Relaxed structures from a DFT study of Al(hfac) adsorbed on Al-terminated θ-CuAl2(001) precovered with 8.2 F per nm²

They can include metastable forms and reference structures, such as a clean host or a free molecule. Learned potentials proposed many of the starting structures, and made any amorphous part.

A slab (Al81C5Cu30F21HO2), relaxed in rev-vdW-DF2 with the first 60 atoms held:
140
Lattice="13.5152 0 0 0 13.5152 0 0 0 25" pbc="T T F"
Al 2.275 0.068 6
Al 5.474 0.428 6
Al 13.447 2.275 6
Al 3.131 2.635 6
Al 7.681 2.771 6
Al 10.88 3.131 6
Al 5.338 4.978 6
Al 8.537 5.338 6
Al 13.087 5.474 6
Al 2.771 5.834 6
Al 10.744 7.681 6
Al 0.428 8.041 6
Al 4.978 8.177 6
Al 8.177 8.537 6
Al 2.635 10.384 6
Al 5.834 10.744 6
Al 10.384 10.88 6
Al 0.068 11.24 6
Al 8.041 13.087 6
Al 11.24 13.447 6
Cu 0 0 7.218
Cu 9.461 1.352 7.218
Cu 5.406 2.703 7.218
Cu 1.352 4.055 7.218
Cu 10.812 5.406 7.218
Cu 6.758 6.758 7.218
Cu 2.703 8.109 7.218
Cu 12.164 9.461 7.218
Cu 8.109 10.812 7.218
Cu 4.055 12.164 7.218
Al 3.987 0.924 8.435
Al 7.186 1.284 8.435
Al 11.736 1.419 8.435
Al 1.419 1.779 8.435
Al 9.393 3.627 8.435
Al 12.591 3.987 8.435
Al 3.627 4.122 8.435
Al 6.826 4.482 8.435
Al 1.284 6.33 8.435
Al 4.482 6.69 8.435
Al 9.033 6.826 8.435
Al 12.232 7.186 8.435
Al 6.69 9.033 8.435
Al 9.889 9.393 8.435
Al 0.924 9.529 8.435
Al 4.122 9.889 8.435
Al 12.096 11.736 8.435
Al 1.779 12.096 8.435
Al 6.33 12.232 8.435
Al 9.529 12.591 8.435
Cu 0 0 9.653
Cu 9.461 1.352 9.653
Cu 5.406 2.703 9.653
Cu 1.352 4.055 9.653
Cu 10.812 5.406 9.653
Cu 6.758 6.758 9.653
Cu 2.703 8.109 9.653
Cu 12.164 9.461 9.653
Cu 8.109 10.812 9.653
Cu 4.055 12.164 9.653
Al 5.616 0.35 10.719
Al 8.28 8.488 10.696
Al 2.261 0.089 10.79
Al 7.671 2.818 10.785
Al 11.027 3.098 10.76
Al 8.52 5.366 10.809
Al 13.118 5.488 10.768
Al 2.859 5.782 10.785
Al 5.805 10.716 10.832
Al 0.102 11.186 10.783
Al 3.131 2.682 10.872
Al 10.825 7.682 10.886
Al 0.424 8.056 10.896
Al 4.974 8.132 10.866
Al 2.737 10.317 10.903
Al 10.403 10.909 10.854
Al 8.224 13.042 10.94
Al 11.237 13.46 10.872
Al 0.085 2.219 10.962
Al 5.434 4.925 10.994
Cu 9.518 1.434 12.121
Cu 5.376 2.605 12.061
Cu 1.415 4.047 12.101
Cu 10.754 5.434 12.131
Cu 6.807 6.735 12.096
Cu 2.744 8.047 12.116
Cu 8.064 10.807 12.082
Cu 4.087 12.137 12.139
Cu 13.466 13.459 12.114
Cu 12.183 9.474 12.279
Al 3.867 0.915 12.874
Al 9.227 3.719 12.863
Al 6.687 9.034 12.9
Al 1.71 11.895 12.948
Al 7.143 1.22 12.982
Al 1.297 6.295 13.043
Al 9.74 9.33 13.035
Al 12.604 4.053 13.076
Al 11.91 1.577 13.193
Al 4.445 6.685 13.23
Al 9.042 6.9 13.249
Al 12.298 6.985 13.185
Al 6.457 12.309 13.224
Al 1.108 9.383 13.34
Al 12.226 11.771 13.289
Al 4.338 4.115 13.623
F 10.51 12.169 13.961
Al 9.626 0.207 14.179
F 2.606 1.275 14.162
Al 1.687 2.872 14.162
F 8.073 4.084 14.195
F 5.397 9.378 14.153
Al 4.283 10.836 14.176
Al 6.825 5.57 14.277
F 11.16 0.992 14.807
Al 12.155 9.348 14.825
F 5.687 11.79 14.846
F 3.173 3.614 14.932
F 5.735 4.285 14.916
F 5.553 6.777 14.863
F 11.932 7.522 14.912
F 8.257 6.42 14.965
F 0.43 9.03 15.06
O 12.603 11.197 15.087
F 0.612 2.784 15.44
F 3.245 10.468 15.432
F 8.697 13.49 15.549
F 0.402 13.47 15.684
O 10.68 9.521 15.831
F 8.008 10.314 16.204
C 12.292 11.855 16.254
C 10.321 10.502 16.641
C 13.359 12.793 16.727
C 11.134 11.592 16.953
C 8.937 10.325 17.21
F 0.867 12.119 17.326
F 12.886 0.174 17.614
H 10.857 12.245 17.779
F 8.81 9.139 17.857
F 8.608 11.308 18.067

A slab (Al81C5Cu30F21HO2), relaxed in rev-vdW-DF2 with the first 60 atoms held:
140
Lattice="13.5152 0 0 0 13.5152 0 0 0 25" pbc="T T F"
Al 2.275 0.068 6
Al 5.474 0.428 6
Al 13.447 2.275 6
Al 3.131 2.635 6
Al 7.681 2.771 6
Al 10.88 3.131 6
Al 5.338 4.978 6
Al 8.537 5.338 6
Al 13.087 5.474 6
Al 2.771 5.834 6
Al 10.744 7.681 6
Al 0.428 8.041 6
Al 4.978 8.177 6
Al 8.177 8.537 6
Al 2.635 10.384 6
Al 5.834 10.744 6
Al 10.384 10.88 6
Al 0.068 11.24 6
Al 8.041 13.087 6
Al 11.24 13.447 6
Cu 0 0 7.218
Cu 9.461 1.352 7.218
Cu 5.406 2.703 7.218
Cu 1.352 4.055 7.218
Cu 10.812 5.406 7.218
Cu 6.758 6.758 7.218
Cu 2.703 8.109 7.218
Cu 12.164 9.461 7.218
Cu 8.109 10.812 7.218
Cu 4.055 12.164 7.218
Al 3.987 0.924 8.435
Al 7.186 1.284 8.435
Al 11.736 1.419 8.435
Al 1.419 1.779 8.435
Al 9.393 3.627 8.435
Al 12.591 3.987 8.435
Al 3.627 4.122 8.435
Al 6.826 4.482 8.435
Al 1.284 6.33 8.435
Al 4.482 6.69 8.435
Al 9.033 6.826 8.435
Al 12.232 7.186 8.435
Al 6.69 9.033 8.435
Al 9.889 9.393 8.435
Al 0.924 9.529 8.435
Al 4.122 9.889 8.435
Al 12.096 11.736 8.435
Al 1.779 12.096 8.435
Al 6.33 12.232 8.435
Al 9.529 12.591 8.435
Cu 0 0 9.653
Cu 9.461 1.352 9.653
Cu 5.406 2.703 9.653
Cu 1.352 4.055 9.653
Cu 10.812 5.406 9.653
Cu 6.758 6.758 9.653
Cu 2.703 8.109 9.653
Cu 12.164 9.461 9.653
Cu 8.109 10.812 9.653
Cu 4.055 12.164 9.653
Al 11.048 3.066 10.646
Al 5.595 0.371 10.726
Al 2.914 5.765 10.666
Al 8.256 8.497 10.705
Al 2.262 0.096 10.794
Al 7.704 2.816 10.831
Al 13.139 5.524 10.808
Al 4.986 8.228 10.78
Al 10.386 10.889 10.844
Al 0.076 11.189 10.796
Al 11.225 13.414 10.832
Al 3.139 2.675 10.877
Al 8.545 5.343 10.898
Al 10.792 7.694 10.855
Al 0.422 8.065 10.924
Al 2.703 10.362 10.873
Al 5.807 10.755 10.853
Al 8.174 13.026 10.907
Al 0.088 2.197 10.953
Al 5.477 4.901 10.954
Cu 9.502 1.327 12.086
Cu 5.402 2.669 12.117
Cu 1.38 4.035 12.092
Cu 10.813 5.461 12.135
Cu 6.782 6.755 12.103
Cu 2.71 8.145 12.082
Cu 8.033 10.799 12.088
Cu 4.07 12.152 12.144
Cu 13.445 13.452 12.101
Cu 12.174 9.463 12.289
Al 3.872 0.942 12.877
Al 9.593 3.551 12.909
Al 4.407 6.637 12.929
Al 6.657 9.017 12.92
Al 7.123 1.173 12.959
Al 12.53 3.876 12.957
Al 1.653 6.214 13.001
Al 9.718 9.356 13.043
Al 1.704 11.962 12.96
Al 11.829 1.456 13.198
Al 9.06 6.922 13.232
Al 12.227 7.054 13.214
Al 1.097 9.485 13.341
Al 12.2 11.776 13.273
Al 6.412 12.282 13.25
Al 4.38 4.197 13.686
Al 7.094 5.106 13.826
F 10.46 12.108 13.943
F 0.279 6.468 14.133
Al 4.233 10.767 14.145
Al 9.538 0.12 14.169
F 2.62 1.335 14.172
Al 1.731 2.945 14.176
F 8.292 3.76 14.19
F 5.363 9.307 14.179
F 11.08 0.898 14.816
F 8.237 6.173 14.782
Al 12.104 9.41 14.843
F 5.627 11.73 14.849
F 5.846 4.483 14.933
F 11.796 7.6 14.916
F 3.235 3.657 14.982
F 0.378 9.055 15.034
O 12.588 11.249 15.084
F 0.638 2.897 15.439
F 3.19 10.384 15.396
F 0.372 0.047 15.637
F 8.63 13.399 15.553
O 10.654 9.605 15.877
C 12.293 11.926 16.247
F 7.994 10.371 16.305
C 10.316 10.597 16.681
C 13.371 12.864 16.691
C 11.144 11.683 16.965
F 0.907 12.189 17.239
C 8.945 10.43 17.285
F 12.927 0.23 17.606
H 10.886 12.35 17.786
F 8.847 9.266 17.98
F 8.627 11.438 18.117

A slab (Al81C5Cu30F21HO2), relaxed in rev-vdW-DF2 with the first 60 atoms held:
140
Lattice="13.5152 0 0 0 13.5152 0 0 0 25" pbc="T T F"
Al 2.275 0.068 6
Al 5.474 0.428 6
Al 13.447 2.275 6
Al 3.131 2.635 6
Al 7.681 2.771 6
Al 10.88 3.131 6
Al 5.338 4.978 6
Al 8.537 5.338 6
Al 13.087 5.474 6
Al 2.771 5.834 6
Al 10.744 7.681 6
Al 0.428 8.041 6
Al 4.978 8.177 6
Al 8.177 8.537 6
Al 2.635 10.384 6
Al 5.834 10.744 6
Al 10.384 10.88 6
Al 0.068 11.24 6
Al 8.041 13.087 6
Al 11.24 13.447 6
Cu 0 0 7.218
Cu 9.461 1.352 7.218
Cu 5.406 2.703 7.218
Cu 1.352 4.055 7.218
Cu 10.812 5.406 7.218
Cu 6.758 6.758 7.218
Cu 2.703 8.109 7.218
Cu 12.164 9.461 7.218
Cu 8.109 10.812 7.218
Cu 4.055 12.164 7.218
Al 3.987 0.924 8.435
Al 7.186 1.284 8.435
Al 11.736 1.419 8.435
Al 1.419 1.779 8.435
Al 9.393 3.627 8.435
Al 12.591 3.987 8.435
Al 3.627 4.122 8.435
Al 6.826 4.482 8.435
Al 1.284 6.33 8.435
Al 4.482 6.69 8.435
Al 9.033 6.826 8.435
Al 12.232 7.186 8.435
Al 6.69 9.033 8.435
Al 9.889 9.393 8.435
Al 0.924 9.529 8.435
Al 4.122 9.889 8.435
Al 12.096 11.736 8.435
Al 1.779 12.096 8.435
Al 6.33 12.232 8.435
Al 9.529 12.591 8.435
Cu 0 0 9.653
Cu 9.461 1.352 9.653
Cu 5.406 2.703 9.653
Cu 1.352 4.055 9.653
Cu 10.812 5.406 9.653
Cu 6.758 6.758 9.653
Cu 2.703 8.109 9.653
Cu 12.164 9.461 9.653
Cu 8.109 10.812 9.653
Cu 4.055 12.164 9.653
Al 2.247 0.087 10.747
Al 5.593 0.368 10.726
Al 7.691 2.894 10.736
Al 11.03 3.086 10.734
Al 2.882 5.787 10.689
Al 8.283 8.496 10.692
Al 2.573 10.396 10.698
Al 5.794 10.622 10.701
Al 3.126 2.654 10.805
Al 8.543 5.407 10.841
Al 13.144 5.509 10.793
Al 10.409 10.917 10.836
Al 0.022 11.205 10.838
Al 0.088 2.206 10.949
Al 10.82 7.685 10.878
Al 0.458 8.034 10.937
Al 4.994 8.119 10.869
Al 11.232 13.451 10.868
Al 5.441 4.926 11.029
Al 8.223 13.042 10.956
Cu 5.347 2.596 12.069
Cu 1.419 4.025 12.086
Cu 6.82 6.753 12.117
Cu 2.782 8.095 12.136
Cu 8.114 10.799 12.058
Cu 4.077 12.187 12.089
Cu 13.486 13.438 12.104
Cu 9.502 1.406 12.166
Cu 10.81 5.445 12.157
Cu 12.216 9.448 12.273
Al 3.734 0.948 12.815
Al 7.167 1.312 12.921
Al 9.257 3.726 12.852
Al 6.336 12.163 12.919
Al 12.562 3.918 12.97
Al 6.805 9.05 12.975
Al 9.783 9.32 13.017
Al 1.767 11.955 12.974
Al 12.418 6.967 13.148
Al 3.976 9.994 13.051
Al 11.945 1.498 13.168
Al 1.99 6.054 13.185
Al 4.563 6.756 13.244
Al 9.073 6.899 13.268
Al 1.115 9.473 13.286
Al 12.197 11.774 13.274
Al 4.271 4.128 13.592
F 10.494 12.175 13.987
F 6.62 0.001 14.128
F 2.506 1.289 14.138
F 0.476 6.43 14.112
Al 1.644 2.909 14.192
F 8.078 4.061 14.191
F 5.412 9.51 14.161
Al 9.723 0.257 14.258
Al 6.859 5.542 14.262
F 11.292 0.967 14.836
F 11.923 7.529 14.834
Al 12.158 9.35 14.794
F 5.701 4.307 14.867
F 5.572 6.783 14.871
F 3.191 3.553 14.953
F 8.273 6.39 14.981
F 0.448 9.033 15.001
O 12.611 11.193 15.053
F 0.6 2.871 15.495
F 8.819 0.141 15.649
F 0.435 13.468 15.725
O 10.689 9.515 15.806
F 8.017 10.453 16.111
C 12.321 11.832 16.244
C 10.329 10.503 16.613
C 13.418 12.717 16.732
C 11.157 11.579 16.937
C 8.929 10.361 17.139
F 0.951 11.984 17.23
F 13.005 0.03 17.709
F 8.72 9.15 17.712
H 10.886 12.227 17.77
F 8.62 11.311 18.041

A slab (Al81C5Cu30F21HO2), relaxed in rev-vdW-DF2 with the first 60 atoms held:
140
Lattice="13.5152 0 0 0 13.5152 0 0 0 25" pbc="T T F"
Al 2.275 0.068 6
Al 5.474 0.428 6
Al 13.447 2.275 6
Al 3.131 2.635 6
Al 7.681 2.771 6
Al 10.88 3.131 6
Al 5.338 4.978 6
Al 8.537 5.338 6
Al 13.087 5.474 6
Al 2.771 5.834 6
Al 10.744 7.681 6
Al 0.428 8.041 6
Al 4.978 8.177 6
Al 8.177 8.537 6
Al 2.635 10.384 6
Al 5.834 10.744 6
Al 10.384 10.88 6
Al 0.068 11.24 6
Al 8.041 13.087 6
Al 11.24 13.447 6
Cu 0 0 7.218
Cu 9.461 1.352 7.218
Cu 5.406 2.703 7.218
Cu 1.352 4.055 7.218
Cu 10.812 5.406 7.218
Cu 6.758 6.758 7.218
Cu 2.703 8.109 7.218
Cu 12.164 9.461 7.218
Cu 8.109 10.812 7.218
Cu 4.055 12.164 7.218
Al 3.987 0.924 8.435
Al 7.186 1.284 8.435
Al 11.736 1.419 8.435
Al 1.419 1.779 8.435
Al 9.393 3.627 8.435
Al 12.591 3.987 8.435
Al 3.627 4.122 8.435
Al 6.826 4.482 8.435
Al 1.284 6.33 8.435
Al 4.482 6.69 8.435
Al 9.033 6.826 8.435
Al 12.232 7.186 8.435
Al 6.69 9.033 8.435
Al 9.889 9.393 8.435
Al 0.924 9.529 8.435
Al 4.122 9.889 8.435
Al 12.096 11.736 8.435
Al 1.779 12.096 8.435
Al 6.33 12.232 8.435
Al 9.529 12.591 8.435
Cu 0 0 9.653
Cu 9.461 1.352 9.653
Cu 5.406 2.703 9.653
Cu 1.352 4.055 9.653
Cu 10.812 5.406 9.653
Cu 6.758 6.758 9.653
Cu 2.703 8.109 9.653
Cu 12.164 9.461 9.653
Cu 8.109 10.812 9.653
Cu 4.055 12.164 9.653
Al 5.564 0.401 10.745
Al 13.129 5.541 10.734
Al 2.859 5.791 10.734
Al 5.828 10.692 10.736
Al 11.206 13.375 10.677
Al 2.342 0.184 10.773
Al 13.438 2.26 10.829
Al 7.66 2.803 10.827
Al 10.841 3.148 10.845
Al 8.529 5.311 10.835
Al 10.703 7.676 10.818
Al 0.434 8.05 10.812
Al 4.968 8.137 10.779
Al 8.235 8.517 10.807
Al 2.632 10.359 10.795
Al 10.325 10.829 10.82
Al 0.104 11.217 10.847
Al 3.153 2.693 10.939
Al 8.081 13.062 10.919
Al 5.414 4.935 11.034
Cu 5.386 2.631 12.049
Cu 9.404 1.44 12.081
Cu 1.328 4.003 12.126
Cu 6.795 6.729 12.085
Cu 2.644 8.098 12.118
Cu 8.054 10.811 12.09
Cu 4.185 12.117 12.084
Cu 0.073 0.055 12.168
Cu 10.735 5.402 12.229
Cu 12.1 9.415 12.18
Al 12.549 3.874 12.9
Al 12.439 7.072 12.916
Al 6.566 8.982 12.913
Al 11.876 11.816 12.862
Al 1.947 12.086 12.863
Al 4.075 9.801 13.046
Al 11.505 1.064 13.118
Al 0.863 9.544 13.111
Al 4.493 0.702 13.189
Al 7.265 1.121 13.198
Al 1.829 6.096 13.243
Al 4.459 6.845 13.231
Al 8.982 6.782 13.263
Al 9.913 9.788 13.342
Al 9.389 3.572 13.385
Al 3.998 4.163 13.508
Al 6.128 11.516 13.481
Al 9.374 12.535 13.475
Al 1.797 2.269 13.734
F 7.671 3.972 13.946
F 12.169 2.516 14.094
F 3.071 0.961 14.225
Al 6.635 5.46 14.187
F 0.262 6.629 14.168
F 9.514 8.262 14.238
F 5.861 0.828 14.416
F 8.22 0.006 14.47
Al 0.208 13.402 14.619
F 9.573 10.978 14.687
O 1.43 12.005 14.667
F 2.907 3.334 14.77
F 5.394 4.307 14.828
F 8.128 6.215 14.889
F 5.464 6.773 14.854
F 9.931 3.442 14.979
C 0.995 10.63 14.992
F 0.879 1.485 15.133
F 6.156 11.696 15.149
F 3.346 10.134 15.296
C 13.227 10.599 15.748
C 2.082 10.055 15.893
H 12.883 9.603 16.034
O 12.758 12.956 16.015
F 1.859 8.743 16.134
C 12.53 11.656 16.236
F 10.355 12.277 16.982
F 2.218 10.684 17.069
F 10.917 10.168 17.193
C 11.386 11.439 17.219
F 11.819 11.686 18.482

A slab (Al81C5Cu30F21HO2, net moment 0.9 μB), relaxed in rev-vdW-DF2 with the first 60 atoms held:
140
Lattice="13.5152 0 0 0 13.5152 0 0 0 25" pbc="T T F"
Al 2.275 0.068 6
Al 5.474 0.428 6
Al 13.447 2.275 6
Al 3.131 2.635 6
Al 7.681 2.771 6
Al 10.88 3.131 6
Al 5.338 4.978 6
Al 8.537 5.338 6
Al 13.087 5.474 6
Al 2.771 5.834 6
Al 10.744 7.681 6
Al 0.428 8.041 6
Al 4.978 8.177 6
Al 8.177 8.537 6
Al 2.635 10.384 6
Al 5.834 10.744 6
Al 10.384 10.88 6
Al 0.068 11.24 6
Al 8.041 13.087 6
Al 11.24 13.447 6
Cu 0 0 7.218
Cu 9.461 1.352 7.218
Cu 5.406 2.703 7.218
Cu 1.352 4.055 7.218
Cu 10.812 5.406 7.218
Cu 6.758 6.758 7.218
Cu 2.703 8.109 7.218
Cu 12.164 9.461 7.218
Cu 8.109 10.812 7.218
Cu 4.055 12.164 7.218
Al 3.987 0.924 8.435
Al 7.186 1.284 8.435
Al 11.736 1.419 8.435
Al 1.419 1.779 8.435
Al 9.393 3.627 8.435
Al 12.591 3.987 8.435
Al 3.627 4.122 8.435
Al 6.826 4.482 8.435
Al 1.284 6.33 8.435
Al 4.482 6.69 8.435
Al 9.033 6.826 8.435
Al 12.232 7.186 8.435
Al 6.69 9.033 8.435
Al 9.889 9.393 8.435
Al 0.924 9.529 8.435
Al 4.122 9.889 8.435
Al 12.096 11.736 8.435
Al 1.779 12.096 8.435
Al 6.33 12.232 8.435
Al 9.529 12.591 8.435
Cu 0 0 9.653
Cu 9.461 1.352 9.653
Cu 5.406 2.703 9.653
Cu 1.352 4.055 9.653
Cu 10.812 5.406 9.653
Cu 6.758 6.758 9.653
Cu 2.703 8.109 9.653
Cu 12.164 9.461 9.653
Cu 8.109 10.812 9.653
Cu 4.055 12.164 9.653
Al 11.049 3.066 10.646
Al 5.596 0.371 10.726
Al 2.914 5.765 10.665
Al 8.257 8.496 10.704
Al 2.261 0.096 10.794
Al 7.704 2.817 10.831
Al 13.138 5.524 10.808
Al 4.987 8.229 10.781
Al 10.387 10.889 10.845
Al 0.071 11.19 10.8
Al 11.226 13.415 10.833
Al 3.139 2.675 10.877
Al 8.546 5.344 10.899
Al 10.792 7.693 10.855
Al 0.422 8.067 10.925
Al 2.699 10.363 10.871
Al 5.807 10.755 10.854
Al 8.175 13.026 10.907
Al 0.088 2.197 10.954
Al 5.478 4.9 10.955
Cu 9.502 1.328 12.085
Cu 5.402 2.669 12.117
Cu 1.38 4.036 12.091
Cu 10.813 5.462 12.135
Cu 6.782 6.755 12.103
Cu 2.711 8.147 12.082
Cu 8.033 10.801 12.088
Cu 4.069 12.152 12.144
Cu 13.443 13.451 12.101
Cu 12.171 9.465 12.292
Al 3.872 0.941 12.877
Al 9.594 3.552 12.909
Al 4.406 6.637 12.929
Al 6.662 9.016 12.921
Al 7.124 1.173 12.959
Al 12.53 3.878 12.956
Al 1.65 6.216 12.998
Al 9.716 9.356 13.043
Al 1.704 11.962 12.959
Al 11.83 1.458 13.198
Al 9.06 6.924 13.235
Al 12.225 7.058 13.216
Al 1.098 9.485 13.342
Al 12.207 11.775 13.283
Al 6.411 12.283 13.252
Al 4.381 4.197 13.686
Al 7.094 5.107 13.828
F 10.464 12.113 13.94
F 0.278 6.468 14.131
Al 4.234 10.762 14.141
Al 9.541 0.123 14.169
F 2.62 1.335 14.172
Al 1.731 2.945 14.175
F 8.292 3.761 14.189
F 5.369 9.305 14.18
F 11.079 0.904 14.817
F 8.238 6.173 14.784
F 5.623 11.728 14.848
F 5.846 4.483 14.933
F 11.799 7.602 14.917
Al 12.111 9.413 14.855
F 3.235 3.657 14.981
F 0.384 9.052 15.035
O 12.591 11.247 15.084
F 0.637 2.9 15.437
F 3.188 10.373 15.388
F 8.625 13.401 15.547
F 0.374 0.049 15.638
O 10.651 9.608 15.864
C 12.29 11.932 16.247
F 7.99 10.365 16.302
C 10.312 10.602 16.677
C 13.37 12.867 16.692
C 11.138 11.687 16.962
F 0.904 12.192 17.241
C 8.943 10.428 17.281
F 12.927 0.236 17.606
H 10.876 12.356 17.78
F 8.85 9.265 17.977
F 8.62 11.436 18.112

A slab (Al80Cu30F15), relaxed in rev-vdW-DF2 with the first 60 atoms held:
125
Lattice="13.5152 0 0 0 13.5152 0 0 0 25" pbc="T T F"
Al 2.275 0.068 6
Al 5.474 0.428 6
Al 13.447 2.275 6
Al 3.131 2.635 6
Al 7.681 2.771 6
Al 10.88 3.131 6
Al 5.338 4.978 6
Al 8.537 5.338 6
Al 13.087 5.474 6
Al 2.771 5.834 6
Al 10.744 7.681 6
Al 0.428 8.041 6
Al 4.978 8.177 6
Al 8.177 8.537 6
Al 2.635 10.384 6
Al 5.834 10.744 6
Al 10.384 10.88 6
Al 0.068 11.24 6
Al 8.041 13.087 6
Al 11.24 13.447 6
Cu 0 0 7.218
Cu 9.461 1.352 7.218
Cu 5.406 2.703 7.218
Cu 1.352 4.055 7.218
Cu 10.812 5.406 7.218
Cu 6.758 6.758 7.218
Cu 2.703 8.109 7.218
Cu 12.164 9.461 7.218
Cu 8.109 10.812 7.218
Cu 4.055 12.164 7.218
Al 3.987 0.924 8.435
Al 7.186 1.284 8.435
Al 11.736 1.419 8.435
Al 1.419 1.779 8.435
Al 9.393 3.627 8.435
Al 12.591 3.987 8.435
Al 3.627 4.122 8.435
Al 6.826 4.482 8.435
Al 1.284 6.33 8.435
Al 4.482 6.69 8.435
Al 9.033 6.826 8.435
Al 12.232 7.186 8.435
Al 6.69 9.033 8.435
Al 9.889 9.393 8.435
Al 0.924 9.529 8.435
Al 4.122 9.889 8.435
Al 12.096 11.736 8.435
Al 1.779 12.096 8.435
Al 6.33 12.232 8.435
Al 9.529 12.591 8.435
Cu 0 0 9.653
Cu 9.461 1.352 9.653
Cu 5.406 2.703 9.653
Cu 1.352 4.055 9.653
Cu 10.812 5.406 9.653
Cu 6.758 6.758 9.653
Cu 2.703 8.109 9.653
Cu 12.164 9.461 9.653
Cu 8.109 10.812 9.653
Cu 4.055 12.164 9.653
Al 11.052 3.065 10.645
Al 5.61 0.376 10.712
Al 2.89 5.768 10.68
Al 8.233 8.493 10.72
Al 0.157 11.181 10.685
Al 2.268 0.095 10.825
Al 7.728 2.84 10.836
Al 13.127 5.526 10.818
Al 10.767 7.659 10.85
Al 4.957 8.208 10.799
Al 5.795 10.755 10.842
Al 10.374 10.887 10.829
Al 3.139 2.685 10.901
Al 0.42 8.061 10.9
Al 2.731 10.353 10.896
Al 8.18 13.028 10.928
Al 11.239 13.41 10.853
Al 0.095 2.199 10.959
Al 5.472 4.924 10.952
Al 8.559 5.402 10.984
Cu 9.529 1.291 12.123
Cu 5.419 2.688 12.099
Cu 1.379 4.06 12.111
Cu 10.851 5.465 12.117
Cu 6.76 6.784 12.134
Cu 2.63 8.171 12.114
Cu 12.135 9.395 12.138
Cu 8.017 10.808 12.098
Cu 13.467 13.456 12.105
Cu 4.054 12.15 12.155
Al 3.951 0.936 12.881
Al 9.627 3.547 12.918
Al 6.57 9.049 12.907
Al 7.145 1.213 12.974
Al 12.537 3.879 12.964
Al 1.468 6.279 12.996
Al 4.321 6.64 12.955
Al 9.693 9.327 12.976
Al 12.13 11.644 12.963
Al 1.65 11.9 12.97
Al 11.856 1.451 13.242
Al 6.432 12.323 13.241
Al 12.149 7.251 13.353
Al 0.83 9.484 13.442
Al 4.472 4.213 13.712
Al 9.47 6.904 13.672
Al 7.2 5.215 13.865
Al 9.688 13.442 14.131
F 2.713 1.313 14.177
Al 1.791 2.91 14.158
F 8.344 3.813 14.209
F 0.085 6.492 14.19
F 5.292 9.367 14.191
Al 4.25 10.882 14.21
F 10.799 11.974 14.18
F 11.096 0.87 14.844
F 11.033 7.023 14.788
F 5.931 4.532 14.928
F 8.338 6.197 14.946
F 5.706 11.776 14.864
F 3.28 3.66 14.964
F 0.422 8.956 14.999
F 0.698 2.714 15.408
F 8.632 13.11 15.383
F 3.213 10.641 15.489
